Crystal  Space group  Functional  Result
Mg1 Se1 Te2 Zn2  No. 156  PET-OMAD-S (machine-learned potential)  Hill shear modulus 18.83 GPa; modulus of elasticity (Hill average) 49.75 GPa; single-crystal elastic constant C11 73.56 GPa; single-crystal elastic constant C12 32.42 GPa; single-crystal elastic constant C13 29.07 GPa; single-crystal elastic constant C33 88.68 GPa
Nb6 Pt1 Sn1  No. 200  PET-MAD-S 1.6 (machine-learned potential)  Hill shear modulus 53.04 GPa; modulus of elasticity (Hill average) 143.3 GPa; single-crystal elastic constant C11 264.3 GPa; single-crystal elastic constant C12 108.5 GPa; single-crystal elastic constant C44 40.82 GPa; Poisson's ratio (Voigt–Reuss–Hill average) 0.351
ordered YIn$_{0.5}$Al$_{0.5}$  No. 38  PET-OMAD-S (machine-learned potential)  Hill shear modulus 26.14 GPa; modulus of elasticity (Hill average) 68.03 GPa; Poisson's ratio (Voigt–Reuss–Hill average) 0.301; longitudinal sound speed in the polycrystalline material 4.230 km s⁻¹; v$_t$ (polycrystal) 2.255 km s⁻¹; elastic-constant Debye temperature T$_D$ 253.8 K
Bi1 Ga1 O4  No. 65  DFT (r2SCAN)  Hill shear modulus 86.07 GPa; modulus of elasticity (Hill average) 223.4 GPa; Poisson's ratio (Voigt–Reuss–Hill average) 0.298; longitudinal sound speed in the polycrystalline material 6.103 km s⁻¹; v$_t$ (polycrystal) 3.276 km s⁻¹; elastic-constant Debye temperature T$_D$ 478.0 K
Fe2Pd3Zn  P4/mmm  SevenNet-l3i5 (machine-learned potential)  Hill shear modulus 54.90 GPa; modulus of elasticity (Hill average) 153.0 GPa; single-crystal elastic constant C11 316.8 GPa; single-crystal elastic constant C12 175.0 GPa; single-crystal elastic constant C13 213.3 GPa; single-crystal elastic constant C33 335.3 GPa
ordered Pd$_4$Sn$_{0.5}$Ge$_{0.5}$  No. 12  MACE-MPA-0 (machine-learned potential)  Hill shear modulus 40.44 GPa; modulus of elasticity (Hill average) 110.3 GPa; highest Γ-point phonon frequency of the simulation cell 231.9 1/cm; Pd$_4$Sn–Pd$_4$Ge mixing energy (Cmmm endmembers as reference) 20.67 meV/atom; Poisson's ratio (Voigt–Reuss–Hill average) 0.364; longitudinal sound speed in the polycrystalline material 4.324 km s⁻¹
Pb2 Se3 Te1 Zn2  No. 6  PET-OMAD-S (machine-learned potential)  Hill shear modulus 15.74 GPa; modulus of elasticity (Hill average) 41.80 GPa; Poisson's ratio (Voigt–Reuss–Hill average) 0.328; longitudinal sound speed in the polycrystalline material 3.019 km s⁻¹; v$_t$ (polycrystal) 1.527 km s⁻¹; elastic-constant Debye temperature T$_D$ 167.9 K
Au2 O6 Sc1 Y1  No. 10  DFT-PBEsol  Hill shear modulus 42.66 GPa; modulus of elasticity (Hill average) 116.2 GPa; Poisson's ratio (Voigt–Reuss–Hill average) 0.362; longitudinal sound speed in the polycrystalline material 5.082 km s⁻¹; v$_t$ (polycrystal) 2.361 km s⁻¹